First-principles data

Calculations on SiH4 adsorbed on (100)-oriented, Co/Si-terminated CoSi after predeposition of 20.5 Co atoms per nm² (surface cell area 1.17 nm²) with optB88-vdW//rev-vdW-DF2 (remark: the same calculation in rev-vdW-DF2 missed its lab check on clean surfaces; it may split as it lands) yield an E_ad (negative = bound) of -1.60 eV.